Computed values

[HSE06] MnFeCoNi (I-4m2): electronic density of states near the Fermi level (within about 0.2 eV) = 0.414 states/eV per atom, spin polarization near the Fermi level = -50.00 %, largest single-site spin moment (m_max) = 3.663 Bohr magnetons
[r2SCAN] HfRhAs(001) slab (Pnma), 11.3 Å thick film: electronic density of states near the Fermi level (within about 0.2 eV) = 0.353 states/eV per atom
[r2SCAN] Sn2Si3C4Ge(010) slab (Imm2), 6.9 Å thick film: electronic density of states near the Fermi level (within about 0.2 eV) = 0.168 states/eV per atom
[r2SCAN] Pd2Ga2Al, (10-10) film, roughly 11 angstroms thick, using the ordered phase's crystallographic axes: electronic density of states near the Fermi level (within about 0.2 eV) = 0.367 states/eV per atom
[v2-sregTM] TaIrSi(110) slab (Pnma), 6.5 Å thick film: electronic density of states near the Fermi level (within about 0.2 eV) = 0.618 states/eV per atom
[vdW-DF-C09] Ta2Nb5(0001) slab (R-3m), 13.3 Å thick film: electronic density of states near the Fermi level (within about 0.2 eV) = 1.232 states/eV per atom
[r2SCAN] Mn2RuSn (F-43m): electronic density of states near the Fermi level (within about 0.2 eV) = 0.647 states/eV per atom, ⟨v_F⟩ = 3.065 10⁵ m/s, spin polarization near the Fermi level = -30.51 %, largest single-site spin moment (m_max) = 3.707 Bohr magnetons
[PBEsol] HfZr3N4(110) slab (P4/mmm), 4.5 Å thick film (remark: doubtful): electronic density of states near the Fermi level (within about 0.2 eV) = 0.451 states/eV per atom